At the r2SCAN+rVV10 level, Ni2GeS4 (space group Pnma) shows a density of 4.38 g/cm³ and a cohesive energy of 4.22 eV/atom.
At the r2SCAN level, NbZrO4 (space group P-1) shows a formation energy of -3.2 eV per atom.
According to r2SCANh, CaHf2TaO6 (space group Immm) has a formation energy of -3.5 eV per atom.
At the r2SCAN+rVV10 level, NaGa4SnSb3 (space group P-43m) shows a bulk modulus of 49 GPa.
At the r2SCAN+rVV10 level, TaOI2Br (space group Cm) shows a formation energy of -1.4 eV per atom.
According to r2SCAN+U, Co3CuO4 (space group I4/mmm) has a formation energy of -1.1 eV per atom.
According to HSE06, CoMn2O5(OH) (space group Pmn21) has a computed least direct gap of 2.69 eV.
At the HSE06 level, Al2InBeSiN5 (space group P2_1) shows a volume of 10 Å³ per atom.
At the r2SCAN+U+rVV10 level, V(AsO4)F (space group Pnma) shows a magnetic moment of 0.1 μB per atom.
According to r2SCAN, a (0001)-oriented surface of Ge6Sb (space group R-3m) has a surface energy of 0.0 J/m².
According to PBE0, α-B2O3 (space group P3121) has a magnetic moment of 0.0 μB per atom.
At the r2SCAN level, a (013)-oriented surface of Zn3Be4CuP5 (space group Imm2) shows a surface energy of 0.6 J/m².